First-principles data

[B3LYP-D4/C-PCM with no outer waters] [MoO2(PO4)(OH)(H2O)]²⁻ dissolved in water, distorted octahedral, singlet, ligand bound by 2 phosphoryl O; ligand, in any protonation state: phosphate: shortest bond length from Mo to the ligand's phosphoryl O = 2.006 Å, longest bond length from Mo to the ligand's phosphoryl O = 2.148 Å, shortest bond length from Mo to oxo = 1.706 Å, longest bond length from Mo to oxo = 1.722 Å, Mo–O distance to the hydroxido ligand = 1.923 Å, Mo–OH2 bond length = 2.578 Å